Calculated properties

Formula  Case  Method  Remark  Result
Ga-Zn-O in the amorphous phase (Ga:Zn at. ratio 1:5)  O atom (bonded to 4 Zn; 3.34 Å from the defect) at an O vacancy holding two H (charge 0; as two H on metals; the missing O was bonded to 4 Zn; nearest metals Zn at 1.6 Å, Zn at 2.1 Å, Zn at 2.1 Å, Zn at 2.7 Å and Zn at 3.5 Å)  DFT (r2SCAN)  not checked against measurements; a learned potential made the glass; includes a lasting rearrangement of the glass; with the core hole its sign may differ  initial-state O 1s binding-energy shift (relative to its element's mean in the defect-free film) 0.16 eV; initial-state O 1s binding-energy shift (relative to the same atom without the defect) 0.11 eV
In vacancy in the vicinity of the a-In2O3/a-HfO2 interface  3.0 Å into the amorphous In2O3 from interface 1  hybrid DFT (HSE06)  one site in one model; shallow levels aren't counted; includes a wider rearrangement of the stack  stable charge with the Fermi level at the VBM of amorphous In2O3 3 e; stable charge with the Fermi level at the CBM of amorphous In2O3 -1 e